La2ZnTiO6 (P21/c), (010) surface, 11.2 Å film | HSE12s | VBM depth below vacuum 6.93 eV